Simulation summary

Formula; Symmetry; Theory; Result
CaNiRhAs₂; P4/nmm, tetragonal; r²SCAN; "imaginary part of the interband dielectric function at 0.5 eV 37; imaginary part of the interband dielectric function at 0.75 eV 38; imaginary part of the interband dielectric function at 1 eV 34; imaginary part of the interband dielectric function at 1.25 eV 29; imaginary part of the interband dielectric function at 1.5 eV 22; imaginary part of the interband dielectric function at 2 eV 19"
Ba₂Co(BO₃)₂; C2/m, monoclinic; r2SCAN+U; formation enthalpy -2.7 eV per atom
CoRh₂Pt; P4/mmm, tetragonal; r²SCAN; "site-projected magnetic moment of Co 2.28 μ_B; site-projected magnetic moment of Rh 0.57 μ_B; site-projected magnetic moment of Pt 0.20 μ_B"
lithium hexafluorophosphate; R3̄, rhombohedral; r2SCAN shifted to the HSE06 gap; "refractive index n (λ → ∞) 1.37; high-frequency dielectric constant ε∞ 1.88; optical constant n at 589 nm 1.37; long-wavelength refractive-index anisotropy 0.000; birefringence Δn at 589 nm 0.001; Vd 160"
Mg6Ag5In; Immm; r²SCAN; "elastic constant C44 54.6 GPa; elastic constant C55 12.4 GPa; elastic constant C66 56.1 GPa"
Co2FeGeO6; R3; r2SCAN+U; V/N 10 Å³/atom
Ba₄AlSb₄; P4₂/nmc, tetragonal; r2SCAN+rVV10; "Ba 5p PDOS per atom integrated over occupied states 6.0; barycentre of the filled part of the Ba 5p band referenced to the Fermi energy -13.20 eV; Al 3p PDOS per atom integrated over occupied states 2.2; Sb 5s PDOS per atom integrated over occupied states 1.7; barycentre of the filled part of the Sb 5s band referenced to the Fermi energy -8.17 eV; Sb 5p PDOS per atom integrated over occupied states 4.5"
Rb₄P₂Se₉; C2/c, monoclinic; r2SCAN+rVV10; "elastic constant C11 27.8 GPa; elastic constant C12 12.0 GPa; elastic constant C13 11.2 GPa; elastic constant C22 25.1 GPa; elastic constant C23 8.5 GPa; elastic constant C33 30.7 GPa"
SrLaCuRuO₆; Pc, monoclinic; HSE06; calculated VBM–CBM gap 2.2 eV
cesium hexafluoroosmate(IV); P3̄m1, trigonal; r²SCAN; "average Bader volume of Cs 33.0 Å³; average Bader volume of Os 12.0 Å³; average Bader volume of F 15.2 Å³"
SnC₅ONH₄SCl; P1̄, triclinic; r2SCAN+rVV10; "distance to the convex hull 376 meV atom⁻¹; cohesive energy per atom 4.72 eV per atom; D_calc 2.47 g/cc; formation energy with SOC -0.190 eV per atom"
C₅H₇BrO₂Pd; P1̄, triclinic; r2SCAN+rVV10; "average Bader volume of Pd 20.3 Å³; average Bader volume of H 5.9 Å³; average Bader volume of C 9.0 Å³; average Bader volume of O 15.9 Å³; average Bader volume of Br 33.2 Å³"
AgHfO(PO₄); C2/c, monoclinic; r²SCAN; V/N 13 Å³/atom
YMg₃Au₄; P4/mmm, tetragonal; r²SCAN; "bare Drude plasma energy 6.95 eV; minimum unscreened plasma energy over polarizations 6.78 eV; lowest plasmon frequency 10.57 eV; negative of the ratio of the real to the imaginary part of the permittivity at 633 nm 1.9; total solar absorptance of an opaque surface 20 %; daylight transmission at 10 nm thickness 36 %"
La₃Rh₂Si₃; Cmcm, orthorhombic; r²SCAN; "imaginary part of the interband dielectric function at 3 eV 14; imaginary part of the interband dielectric function at 5 eV 7.5"
V₅Fe₆Zn; Immm, orthorhombic; r²SCAN; "plasma frequency ωp 3.38 eV; rms band velocity at the Fermi level 2.49 ×10⁵ m/s; product of resistivity and mean free path 11.9 ×10⁻¹⁶ Ω m²; ħω_p,min 2.84 eV; ħω_p (max) 3.72 eV; ρ × λ (best axis) 10.3 ×10⁻¹⁶ Ω m²"
Ti₂CoPdCu₂Al₂; P4̄m2, tetragonal; r²SCAN; electronic DOS at the Fermi energy 0.44 per eV per atom
Rb3GaP2; Ibam; r2SCAN+rVV10; "closest Ga–P contact distance 2.46 Å; closest Rb–P contact distance 3.28 Å; shortest Rb–Rb bond length 3.31 Å"
Mg₄Pd₂Cu; R3̄m, rhombohedral; r²SCAN; "CIELAB lightness 90; CIELAB a* 0.00; CIELAB yellow-blue coordinate b* 14; CIE 1976 a,b chroma 14"
GdTl₃; Pm3̄m, cubic; r²SCAN; "elastic shear modulus 19.1 GPa; elastic modulus 51.1 GPa; Poisson's coefficient ν 0.34; D_calc 11.9 g/cc; bulk modulus under hydrostatic loading 53.4 GPa; AU 0.33"
C₁₇H₁₈O₃; P1̄, triclinic; r2SCAN+rVV10; "average Bader volume of C 9.7 Å³; average Bader volume of H 6.4 Å³; average Bader volume of O 16.5 Å³"
C₁₉H₁₃IN₂O₂; P2₁, monoclinic; r2SCAN+rVV10; formation enthalpy -0.1 eV per atom
Ag₂V₃PoS₆; P6̄2m, hexagonal; r²SCAN; "Vzz at the Ag nucleus -8.51 ×10²¹ V/m²; Ag quadrupolar asymmetry parameter ηQ 0.03; Vzz at the V nucleus -4.66 ×10²¹ V/m²; V quadrupolar asymmetry parameter ηQ 0.56; absolute value of eQV_zz/h at the vanadium nucleus 5.85 MHz; position of the highest-frequency peak in the vanadium NQR spectrum 1.21 MHz"
Cs₂Lu₂Sb₂S; I4/mmm, tetragonal; r2SCAN+rVV10; "imaginary part of the interband dielectric function at 3 eV 8.3; imaginary part of the interband dielectric function at 5 eV 6.7"